At the hybrid DFT (HSE06) level, a N–O defect pair (N_C–O_C) in 4H-silicon carbide (P63mc) (on the hexagonal site of C and the hexagonal site of C, net spin 1 μB at charge +2 and 0 μB at charge +1, in a metastable form at charge +1) (remark: the pair isn't bound at some charges; such energies were too low in their lab check) shows a vertical emission energy if radiative (electron capture at charge +2) of 0.75 eV, a vertical photoionization energy (electron release from charge +1) of 2.46 eV, a vertical emission energy if radiative (hole capture at charge +1) of 0.68 eV and a vertical photoionization energy (hole release from charge +2) of 2.39 eV.